Task: estimate the DFT-PBE result for PbZnTe2 (No. 140).
Answer: lattice constant a 8.042 Å, lattice constant c 7.146 Å, density 7.585 g/cm³, mean distance to the nearest neighbour 2.904 Å, shortest distance from Te to its first shell of neighbours 2.722 Å and longest distance from Te to its first shell of neighbours 2.722 Å

Task: estimate the PET-OMAD-S (machine-learned potential) result for GaAlP2 (P3m1) (remark: without LO-TO splitting).
Answer: highest zone-center phonon frequency 430 cm-1

Task: estimate the DFT-PBEsol result for BaSi2 (No. 191) (-1% axial strain in the [1-100] direction).
Answer: mean transverse strain 0.490 %

Q: What does DFT-PBEsol give for PbSi2CGe2 (No. 156)?
A: The formation energy is 0.26 eV/atom.